Relaxed structures from a DFT study of the gas-phase protolysis Ta(CH3)Cl2F2 + HF → TaCl2F3 + CH4

They can include metastable forms and fragments. Learned potentials proposed many of the starting structures.

The reactants' complex (1 C, 2 Cl, 3 F, 4 H and 1 Ta atoms, singlet), relaxed in ωB97X-D3(BJ):
11
pbc="F F F"
Ta -0.346 -0.688 -0.278
C -0.507 1.215 0.674
H -0.28 2.044 -0.009
H 0.11 1.282 1.581
H -1.573 1.274 0.968
Cl 1.245 -2.187 -1.25
Cl -2.445 -1.53 -0.347
F 0.082 -1.411 1.4
F -0.453 0.188 -1.933
F 1.874 0.277 -0.19
H 2.293 -0.465 -0.616
